Simulation summary

[rev-vdW-DF2] reaction Ni(CH2CHCH2)Cp(g) → Ni(s) + 11/2 C(s) + 5/2 CH4(g) (remark: this method missed its lab check, putting depositions too far uphill): electronic reaction energy ΔEr = -4.39 eV, free energy of reaction, ΔGr, at 200 °C and a partial pressure of 1 bar for each gas = -5.11 eV, free energy of reaction, ΔGr, at 300 °C and a partial pressure of 1 bar for each gas = -5.25 eV, free energy of reaction, ΔGr, at 400 °C and a partial pressure of 1 bar for each gas = -5.38 eV
[DFT-PBEsol] Si(001)-(2×1) slab with the remaining surface sites passivated by hydrogen, band of the bend of CH bonded to C and Si (the higher in wavenumber of 2 such; one mode per cell) at the reacting site after the step C2H2(g) → C2H2* (at the two atoms of one dimer (bare Si and bare Si)), supercell cross-section 2.4 nm² (remark: not checked against measurements; the product may have lower forms): IIR per cell (E ⊥ surface) = 0.0 km/mol
[DFT-r2SCAN] amorphous 5:1:6 indium-gallium-zinc oxide, 12 non-hydroxyl O atoms (those within 4 Å of the defect) at interstitial H (charge +1; as a hydroxyl; nearest metals In at 2.6 Å, Zn at 2.7 Å, In at 2.8 Å, In at 2.8 Å and Ga at 2.9 Å) (remark: not checked against measurements; a learned potential made the glass; without the cell's charged background, about 0.2 eV higher per unit of positive charge): mean O 1s binding energy shift in the initial-state approximation, relative to the same atoms without the defect = 0.05 eV
[DFT-r2SCAN] monoclinic ZrO2 (space group P21/c), Nb on Zr's site next to Sr on Zr's site, charge -1: partial charge q from Bader analysis of one O atom 2.9 Å away from the defect center, the higher in signed value of 2 types there = -1.24 e, QTAIM charge of a single O atom 3.0 Å away from the defect centre = -1.27 e, QTAIM charge of a single O atom 3.1 Å away from the defect centre = -1.35 e, QTAIM charge of a single O atom 3.5 Å away from the defect centre = -1.35 e, QTAIM charge of a single O atom 3.8 Å away from the defect centre = -1.33 e, QTAIM charge of a single O atom 3.9 Å away from the defect centre = -1.34 e
[r2SCAN+rVV10] amorphous SnO2, one N2 molecule, at one cell's bottleneck, in a ring of 6 Sn and 6 O atoms, centred 1.32 Å from the nearest atom of the undisturbed glass, closest contact N to O 2.26 Å (remark: not checked against measurements; a learned potential made the glass; bonds of the glass change; for the intact gas, which may also react with the glass; a lower path may be missing): energy barrier for permeation from the gas phase to the highest saddle point on the most favourable path through the glass = 5.31 eV, Ea for diffusion (highest transition state on the easiest route through the glass vs. the most stable site) = 3.14 eV, ZPE-corrected minus uncorrected permeation barrier = 0.07 eV
[RPBE on rescaled rev-vdW-DF2 geometries] H out-diffusion at the Al-terminated (110) face of γ-TiAl, indices of the four-atom cell, the most weakly bound atom of an adsorbed layer of 10.2 H atoms/nm² (7 per cell), with the others left on the surface, from its most stable site up to 2.15 Å deep to that on the surface (remark: not checked against measurements): zero-point-exclusive overall barrier height = 0.74 eV
[DFT-HSE06] baddeleyite-type HfO2, Fe_i, lowest formation energy configuration for each q (remark: not checked against measurements): V_rel (q = +2, EF = VBM) = 7.1 Å3, Ω_rel for q = +2 with EF at the conduction-band minimum = 7.2 Å3
[a mean-field microkinetic model on optB88-vdW//rev-vdW-DF2 (worse than guessing on published processes)] thermal ALD of copper onto Cu(111) with alternating Cu(P(CH3)3)Cp and HCOOH pulses, precursor first, doses: 10 Pa for 2 s then 100 Pa for 10 s, with 5 s purges (remark: this model missed its lab check; the precursor already loosens a ligand as it lands; the model has no sink for the precursor's carbon, so any that stays limits growth): low-temperature edge of the ALD window for temperatures scanned from 50 to 400 °C = 125 °C
[ωB97M-V//r2SCAN+rVV10] Ta(NtBu)(NEt2)3 adsorbed on Ge(100)-(2×1), with one OH and one H on each dimer, and every OH on the same side of the row, coverage 0.39 per nm², reacted: TaC16H40N4 (with H from the surface, on O) (remark: not checked against measurements; other products may be lower): adsorption energy with surface reaction, referenced to the gas-phase molecule (exothermic negative) = -1.98 eV
[DFT-r2SCAN] polar orthorhombic (Pca21) ZrO2 with Ca on 6.25% of the cation sites and Ta on 12.5% of the cation sites, stress-free, one quasi-random Zr26Ta4Ca2O64 cell, uniform polarization reversal through the tetragonal structure (remark: not checked against measurements): polarisation switching barrier = 33.1 meV per formula unit, energy difference between the reversed and initial states at fixed dopant positions = -12.1 meV per formula unit, switched charge density along c divided by two (Ps) = 49.2 μC/cm²
[HSE06 on r2SCAN geometries] iridium interstitial in amorphous Al2SiO5, q = +3, EF = Eg/2 above the VBM, average of the lowest-energy sites of all cells (remark: not checked against measurements; a learned potential made the glass): E_sol (ref. free Ir atom) = -0.58 eV
[rev-vdW-DF2] *CHCCH(O)CHCCH + *O → *CHCCHCH(O)CC + *OH on Rh(100): d(C–H) at the transition state for the bond being cleaved = 1.38 angstrom, H···O distance in the TS geometry (bond making) = 1.31 angstrom, absolute value of the transition-state imaginary frequency, frozen slab = 1625 cm-1, net adsorbate charge at the transition state from Bader analysis = -1.71 e, ZPE correction to Ea,fwd = -0.11 eV
[ωB97M-V//ωB97X-D3(BJ)] NbCl5(C2H4)⁻(g) → NbCl5⁻(g) + C2H4(g) (remark: not checked against measurements): energy of dissociation at 0 K = 0.27 eV
[DFT-r2SCAN] amorphous 5:1:3 indium-gallium-zinc oxide, O atom (bonded to 2 In and 2 Zn; 3.80 Å from the defect) at an O vacancy (charge +2; the missing O was bonded to 3 In and 1 Zn; nearest metals Zn at 2.2 Å, In at 2.4 Å, In at 2.5 Å, In at 2.6 Å and In at 3.0 Å) (remark: such values missed their lab check; a learned potential made the glass; the sign means little, as η is near 1): nuclear quadrupole coupling constant C_Q of ¹⁷O = -2.46 MHz, asymmetry ηQ of the quadrupole coupling tensor = 0.94
[r2SCAN+rVV10] β-Si3N4(10-10) functionalized with NH2 at 4.5/nm² and NH at 4.5/nm², band of the C-H stretch of CH3 bonded to N (the lower in wavenumber of 2 such; 3 modes per cell) at the reacting site after the step N-H* + Hf(NMe2)4 → N-Hf(NMe2)3* + HNMe2, supercell cross-section 1.3 nm² (remark: such values missed their lab check in r2SCAN+rVV10; the product may have lower forms): intensity-weighted band centre (harmonic) = 2890 cm-1, anharmonic wavenumber ν̃_anh (Morse approximation) = 2753 cm-1, harmonic frequency with H replaced by D = 2086 cm-1
[DD-r2SCAN] C (space group No. 227), Sn_C-V_C complex, M_tot = 2 μ_B at q = 0, M_tot = 1 μ_B at q = -1 (remark: such values missed their lab check): vertical transition energy for radiative electron capture, initial charge state 0 = 3.14 eV, vertical photoionization energy for electron emission from charge state -1 = 3.22 eV, vertical emission energy for radiative hole capture at charge state -1 = 2.36 eV, vertical photoionisation energy for hole release from charge state 0 = 2.45 eV
[HSE06 on r2SCAN geometries] amorphous 4:1:1 indium-gallium-zinc oxide, O atom (bonded to 2 In and 1 Ga; 3.49 Å from the defect) at an O vacancy (charge 0; the missing O was bonded to 3 In; nearest metals In at 1.5 Å, In at 2.3 Å, In at 2.8 Å, In at 3.8 Å and In at 3.9 Å) (remark: such values missed their lab check; a learned potential made the glass; includes a lasting rearrangement of the glass): nuclear quadrupole coupling constant C_Q of ¹⁷O = 4.24 MHz
[DFT (LDA)] bilayer of BiTeBr (Te-Bi-Br from the bottom) on BiTeBr (Br-Bi-Te from the bottom) midway between AcB CaB and AcB AbC stacking, anion positions in capital letters, lowest atomic plane first (remark: not checked against measurements): energy relative to AcB CaB stacking = 31.73 meV per unit cell, interlayer distance between facing atomic planes = 3.113 angstrom
[rev-vdW-DF2] Mo(110) (clean), band of the antisymmetric deformation of CH3 bonded to Si (2 modes per cell) at the reacting site after the step SiMe3(NMe2) → SiMe3* + NMe2*, supercell cross-section 1.1 nm² (remark: such values missed their lab check in r2SCAN+rVV10; the product may have lower forms): intensity-weighted band centre (harmonic) = 1393 cm-1
[HSE06 ΔSCF on r2SCAN+rVV10 geometries] bare Cu2O(111), surface O atom (bonded to 3 Cu, and to Al of the adsorbate; 0.4 Å below the adsorbate-free surface's top heavy atom) beside reacted AlMe2Cl (split into CH3AlCl (on Cu and O) and CH3O (with O from the slab, with no bond to the surface)), coverage 0.81 per nm² (remark: its lab check passed, but had no case like this; another termination may be more stable; the surface is metastable, as it has a lower form; other products may be lower): O 1s core ionization energy (relative to the vacuum level of the surface with no adsorbate, calibrated using one experimental peak) = 536.28 eV, O 1s relative binding energy (substrate line set to zero) = 0.61 eV
[optB86b-vdW on r2SCAN geometries] MoN (space group Pnma), Cd on Mo's site (remark: not checked against measurements; the perfect host can distort, which makes this less sure): Cd impurity formation energy, referenced to bulk Cd and bulk Mo = 3.33 eV
[RPBE] Al substituting for Si at the coincidence interface of tetragonal MoSi2(110) with Si-terminated 3C-SiC(111), one solute atom per 0.71 nm², matched at 4:9 surface cells, rotated by 0.1°, SiC strained by -2% and -2.3% (remark: the same calculation in r2SCAN missed its lab check; an idealized interface, with no sites tried inside the SiC): Rice-Wang change in cleavage work per impurity atom (negative when embrittling), impurity left on the MoSi2 side of the cleaved interface = -0.17 eV
[r2SCAN+rVV10 on rev-vdW-DF2 geometries] unmodified tantalum (110), ordered monolayer of the phosphonic acid C11H26NO3P (R-PO(OH)2 → RPO3H* + ½ H2, R = 11-aminoundecyl), 5.21 molecules/nm², 2 per cell (remark: not checked against measurements): reaction energy per molecule relative to the uncoated surface and gas-phase molecules (negative = favorable) = -4.21 eV, bare-surface work function Φ0 = 5.00 eV
[DFT-r2SCAN] amorphous indium-zinc oxide (1:3 In:Zn), O atom (bonded to 1 In and 3 Zn; 2.69 Å from the defect) at an O vacancy holding one H (charge -1; as H on metal; the missing O was bonded to 2 In and 2 Zn; nearest metals Zn at 2.1 Å, In at 2.2 Å, In at 2.3 Å, Zn at 2.8 Å and Zn at 3.0 Å) (remark: not checked against measurements; a learned potential made the glass; it may ionize in a larger cell; metals trap two of the electrons, and in HSE06 such forms are almost never as stable as charge +1; without the cell's charged background, about 0.2 eV higher per unit of positive charge; with the core hole its sign may differ): initial-state chemical shift of the O 1s binding energy from its mean in the defect-free film = 0.37 eV, initial-state O 1s core-level shift (CLS) from the same atom's binding energy in the pristine structure = -0.15 eV
[TASK on r2SCAN+rVV10 geometries] W/o-Hf0.5Zr0.5O2/W stack in short circuit ((001)-oriented Pca2_1 film, (110)-oriented metal), 8 cation planes thick, ordered alloy, bcc W strained to fit the film, abrupt single-domain model, polarization counted from cubic fluorite, with Sc in place of all the outermost cations and 1/2 O removed for each outermost cation at its top interface, at the bottom electrode (remark: the same calculation in r2SCAN+rVV10 missed its lab check; includes any change in the interface's bonding): switching-induced shift of the electron injection barrier (P away from minus toward the electrode) = -0.70 eV
[DFT-r2SCAN] interstitial O in loosely packed, low-density amorphous InGaZnO4 (5.53 g/cm³), mean of the values at the individual sites (remark: a learned potential made the glass; not checked against measurements; it may sooner change its charge at some sites; a lower hop is often missed): lowest single-hop barrier (charge -2, the spare oxide ion moves on) = 0.96 eV
[transition-state theory with Eckart tunneling on r2SCAN-D4//ωB97X-D3(BJ)] gas-phase reaction between Zn(C2H5)2 and atomic O yielding Zn(C2H4)(C2H5) and OH by abstraction (remark: in ωB97M-V at 300 °C it's limited by collisions, so only an upper bound; overstated, as the saddle lies below the reactants; the pair may be trapped as a complex): common logarithm of the high-pressure limiting rate coefficient in cm³ molecule⁻¹ s⁻¹ at 100 °C = -9.2, common logarithm of the high-pressure limiting rate coefficient in cm³ molecule⁻¹ s⁻¹ at 200 °C = -9.2, common logarithm of the high-pressure limiting rate coefficient in cm³ molecule⁻¹ s⁻¹ at 300 °C = -9.1, common logarithm of the high-pressure limiting rate coefficient in cm³ molecule⁻¹ s⁻¹ at 400 °C = -9.1
[DFT-HSE06] zincblende BN, V_B-H_i complex, charge +1, spin 3/2, about C3v symmetry, nucleus: B with 4 N at 1.53 to 1.57 Å, 1.53 Å from the atom with the most spin, mean of 3 alike (remark: a state with opposed spins is lower; not HSE06's ground state; in a test radical the isotropic part was over 25% off the all-electron value): isotropic component of the boron-11 hyperfine interaction = -7.47 MHz, dipolar hyperfine coupling T of ¹¹B (A∥ = a_iso + 2T) = 1.08 MHz
[HSE06-D3(BJ)//r2SCAN+rVV10] H-covered Si(001)-2×1, strained by −1.5% in its plane, neutral N atom on Si's site, 2.29 nm² cell (remark: r2SCAN+rVV10 missed its lab check; includes a rearrangement of the surface): E_seg, 9th → 3rd layer, between dimer rows (negative if favorable) = 0.29 eV, ΔE_seg (L9 → L3, sub-dimer-row site), <0 favourable = -0.55 eV, energy of the atom in the fourth layer between the dimer rows relative to the ninth layer = 0.19 eV, ΔE(9→4) under a dimer row, negative when favorable = -0.22 eV, segregation energy from the ninth to the sixth atomic layer, negative if favourable = 0.01 eV
[HSE06 on r2SCAN geometries] amorphous In-Zn oxide (In:Zn = 5:1), O atom (bonded to 4 In; 3.07 Å from the defect) at an O vacancy (charge +2; the missing O was bonded to 4 In; nearest metals In at 2.2 Å, In at 2.2 Å, In at 2.4 Å, In at 2.4 Å and In at 3.0 Å) (remark: such values missed their lab check; a learned potential made the glass): nuclear quadrupole coupling constant C_Q of ¹⁷O = 4.03 MHz
[optB88-vdW on rev-vdW-DF2 geometries] bare NiAl(110) surface, ordered monolayer of the phosphonic acid C10H6F17O3P (R-PO(OH)2 → RPO3* + H2, R = 1H,1H,2H,2H-perfluorodecyl), 2.89 molecules/nm², 1 per cell (remark: not checked against measurements): reaction energy per molecule relative to the uncoated surface and gas-phase molecules (negative = favorable) = -3.55 eV
[r2SCAN+rVV10] Ru(0001) (clean), band of the rock of CH3 bonded to N (mixed with the antisymmetric N-C stretch of CH3 bonded to N; the 3rd highest in wavenumber of 3 such; 2 modes per cell) at the reacting site after the step SiMe3* → SiMe2* + Me* (earlier: SiMe3(NMe2) dissociates at its bond to NMe2), supercell cross-section 1.0 nm² (remark: such values missed their lab check in r2SCAN+rVV10; the product may have lower forms): intensity-weighted band centre (harmonic) = 1053 cm-1, harmonic frequency with H replaced by D = 817 cm-1